| formula | case | theory | remark | result |
|---|---|---|---|---|
| a-Si$_{3}$N$_{4}$ slab terminated by NH$_{2}$ (4.3 nm⁻²) and NH (4.3 nm⁻²) | reaction [C4H10O3Si]H* + MoO2Cl2 → [C4H10O3Si]MoO2Cl* + HCl at a full inhibitor layer of butyltrihydroxysilane (bound by Si(nBu)(OH)3 + NH2* → SiC4H11O3* + NH3; 3.4 per nm²), lateral cell area 1.16 nm², under 10 Pa of gas | transition-state theory on rev-vdW-DF2//r²SCAN+rVV10 | not checked against measurements; an unconfirmed saddle; its edge-sharing tetrahedra may be unusually reactive; one patch of a glass that a learned potential made; the separated products may be too high; the slab has a lower form; with estimated vibrations | log10 of the net rate per site in s⁻¹, ignoring competing reactions (250 °C) -3.2; log10 of the net rate per site in s⁻¹, ignoring competing reactions (400 °C) -2.7; log10 of the net rate per site in s⁻¹, ignoring competing reactions (550 °C) -2.3 |
| amorphous SiO$_{2}$ with 4.1 OH per 100 Å² of surface | reaction O-H* + MoO2Cl2 → O-MoO2Cl* + HCl at a full inhibitor layer of 1,2,4-triazole (bound by triazole + OH* → C2H2N3* + H2O; 3.4 per nm²), lateral cell area 1.45 nm², under 10 Pa of gas | transition-state theory on HSE06-D3(BJ)//r²SCAN+rVV10 | not checked against measurements; one patch of a glass that a learned potential made; the slab has a lower form; with estimated vibrations | log10 of the net rate per site in s⁻¹, ignoring competing reactions (250 °C) -16.5; log10 of the net rate per site in s⁻¹, ignoring competing reactions (400 °C) -12.9; log10 of the net rate per site in s⁻¹, ignoring competing reactions (550 °C) -10.5 |
| amorphous Al$_{2}$O$_{3}$ with 7.2 OH per 100 Å² of surface | reaction C2H5O* + H2 → EtOH + H* at a full inhibitor layer of ethanol (bound by EtOH + OH* → C2H5O* + H2O; 5.4 per nm²), lateral cell area 1.11 nm², under 10 Pa of gas | transition-state theory on optB88-vdW//r²SCAN+rVV10 | r2SCAN+rVV10 missed its lab check on layers' densities and losses; one patch of a glass that a learned potential made; the loss may only thin the layer; the reference surface relaxed to a lower form; the slab has a lower form | log10 of the net rate per site in s⁻¹, ignoring competing reactions (150 °C) -18.3; log10 of the net rate per site in s⁻¹, ignoring competing reactions (250 °C) -13.4; log10 of the net rate per site in s⁻¹, ignoring competing reactions (350 °C) -10.2; log10 of the net rate per site in s⁻¹, ignoring competing reactions (450 °C) -8.1 |
| bare TiN(100) slab | reaction MoCp2H2 → MoH2(C5H5)* + C5H5* (MoCp2H2 = bis(cyclopentadienyl)dihydridomolybdenum) at a full inhibitor layer of butanethiol (bound by BuSH → C4H9S* + ½ H2; 5.6 per nm²), less one molecule per cell,, lateral cell area 1.78 nm², under 10 Pa of gas | transition-state theory on rev-vdW-DF2//r²SCAN+rVV10 | not checked against measurements; from a constrained structure, not a true saddle; the final products' energy is unknown; the inhibitors move aside, over an unknown barrier; the reference layer relaxed to a lower form; with estimated vibrations | log10 of the net rate per site in s⁻¹, ignoring competing reactions (150 °C) -39.8; log10 of the net rate per site in s⁻¹, ignoring competing reactions (250 °C) -32.4; log10 of the net rate per site in s⁻¹, ignoring competing reactions (350 °C) -27.3 |